Compound & Symmetry & System & Functional & Remark & Result \\
\hline
SrMg4 & I4/m & (110) surface, 20.3 Å film & HISS & - & vacuum work function 3.75 eV \\
ordered Sr$_{0.5}$Ca$_{0.5}$Ag & No. 51 & neutral strontium interstitial, 32 atoms per supercell, pure elements as reference & SG4 & doubtful: it includes the strain energy of another functional's geometry & ΔE$_{f}$ 2.11 eV \\
TiMoS$_{2}$Te$_{2}$ & No. 187 & indium substituting for molybdenum, on 1 of 4 sublattice sites & rev-vdW-DF2 & - & DOS near E$_{F}$ (about ±0.4 eV) 0.542 states/eV per atom; spin polarization near E$_{F}$ 9.32 %; net magnetic moment of the simulation cell (spin only) 0.921 μB; largest local spin magnetic moment μ$_{spin}$ 0.183 μB \\
RuSn$_{4}$(010) slab & No. 68 & 11.8 Å thick film & hybrid DFT (HSE06) & - & vacuum work function 3.96 eV \\
Pt$_{4}$S$_{3}$Se$_{4}$Te & No. 1 & nitrogen substituting for sulfur (site 2 of 3), on 1 of 6 sublattice sites & HSE06+D3(BJ) & - & ΔE$_{sub}$ 4.14 eV \\
ordered Ga$_{0.625}$Al$_{0.375}$As & No. 115 & tin substituting for gallium (site 2 of 2), on 1 of 20 sublattice sites & hybrid DFT (HSE06) & doubtful: the k-mesh, or the interpolation on it, may be too coarse & theoretical widest gap in the density of states around E$_{F}$ 1.600 eV \\
Zr$_{4}$CoPt & No. 97 & - & PET-OMat-S (machine-learned potential) & - & lowest optical-branch frequency at the BZ center (negative for an imaginary mode) 78.26 cm-1 \\
In$_{5}$Al$_{3}$P$_{5}$As$_{3}$ & No. 156 & tellurium substituting for arsenic (site 1 of 3), on 1 of 9 sublattice sites & hybrid DFT (HSE06) & - & theoretical widest gap in the density of states around E$_{F}$ 1.014 eV; theoretical gap between the highest occupied and lowest unoccupied levels 0.000 eV \\
NaSO$_{4}$(001) slab & No. 2 & 11.5 Å thick film & HISS & - & theoretical band gap E$_{g}$ 7.97 eV \\
Mn$_{4}$GaGe$_{3}$ & No. 146 & neutral antisite germanium on the gallium sublattice, 32 atoms per supercell, pure elements as reference & DFT (PBEsol) & - & ΔE$_{f}$ -0.19 eV \\
BaZrNb$_{2}$O$_{8}$ & No. 164 & - & DFT (PBEsol) & - & elastic stiffness coefficient c$_{33}$ 94.68 GPa; elastic stiffness coefficient c$_{44}$ 16.01 GPa; isotropic Poisson ratio (VRH) 0.353; longitudinal sound velocity v$_{l}$ (polycrystalline) 4.710 km s⁻¹; transverse wave speed c$_{T}$ in a polycrystalline solid 2.243 km s⁻¹; Debye temperature derived from elastic moduli 287.1 K \\
Ba$_{2}$Au$_{3}$AgGa$_{4}$ & No. 115 & - & hybrid DFT (HSE06) & - & DOS near E$_{F}$ (about ±0.4 eV) 0.464 states/eV per atom \\
ZnInGeAs$_{3}$(010) slab & No. 8 & 6.1 Å thick film & DFT (PBEsol) & - & IP 4.91 eV \\
CsK$_{2}$At$_{3}$(10$\bar{1}$0) slab & No. 164 & 18.1 Å thick film & SCAN+rVV10 & - & electron affinity χ 2.03 eV \\
Mg$_{2}$LaPt$_{2}$ & No. 123 & neutral antisite platinum on the lanthanum sublattice, 30 atoms/cell & hybrid DFT (HSE06) & - & DOS near E$_{F}$ (about ±0.4 eV) 0.371 states/eV per atom \\
Pb$_{2}$SnS$_{2}$Te(10$\bar{1}$0) slab & No. 164 & 11.1 Å thick film & DFT (PBEsol) & doubtful: the cell's symmetry or starting geometry may have kept it from a lower structure & surface energy 0.35 J m⁻² \\